First-principles data

MgTi2C (No. 160), (11-20) surface, 7.7 Å slab | GGA-PBEsol | surface energy 2.22 J/m2
SrSc4Ni5 (P4/mmm), (110) surface, 6.8 Å film | MACE-MPA-0 (machine-learned potential) | surface energy 0.94 J/m2
CsTiSeS2 (P-1), (110) surface, 3.4 Å film | r²SCAN (remark: doubtful: it includes the strain energy of another functional's geometry) | surface energy 0.67 J/m2
RuIr5 (No. 123), (110) surface, 7.6 Å slab | GGA-PBEsol | surface energy 3.41 J/m2
Al2BPAs2 (No. 156), (11-20) surface, 3.7 Å slab | r²SCAN | surface energy 0.40 J/m2
PbGe2F6 (No. 12), (010) surface, 6.9 Å slab | GGA-PBEsol (remark: doubtful: the cells may differ in a second way, such as a distortion that only some of them made, so their differences needn't come from the stated change) | surface energy 0.00 J/m2
Co5Ag3 (Imm2), (100) surface, 3.9 Å film | GGA-PBEsol | surface energy 1.79 J/m2
La2AuP2O (C2/m), (110) surface, 4.0 Å film | MACE-MPA-0 (machine-learned potential) | surface energy 0.92 J/m2
Ca3Mg4Y2 (No. 164), (10-10) surface, 9.5 Å slab | GGA-PBEsol | surface energy 0.88 J/m2
double perovskite Y2CoMnO6, (010) surface, 5.6 Å slab | HSE (remark: doubtful: it includes the strain energy of another functional's geometry) | surface energy 1.32 J/m2
PbFe2SnO6 (No. 31), (010) surface, 11.0 Å slab | SevenNet-l3i5 (machine-learned potential) (remark: not the ground state) | surface energy 0.47 J/m2
HfNb2Mo8 (C2/m), (001) surface, 13.7 Å film | HSE (remark: doubtful: it includes the strain energy of another functional's geometry) | surface energy 3.31 J/m2
HfCo2Al5 (No. 139), (100) surface, 9.8 Å slab | GGA-PBEsol | surface energy 2.21 J/m2
Ni2Si (dinickel silicide) (No. 189), (10-10) surface, 16.6 Å slab | HSE (remark: doubtful: it includes the strain energy of another functional's geometry) | surface energy 2.29 J/m2
Y3Cu (No. 123), (110) surface, 9.8 Å slab | DFT-LDA (remark: doubtful: it includes the strain energy of another functional's geometry) | surface energy 1.22 J/m2
BaAl2S4 (barium thioaluminate) (No. 125), (100) surface, 15.3 Å slab | SevenNet-l3i5+D3(BJ) (machine-learned potential) | surface energy 0.34 J/m2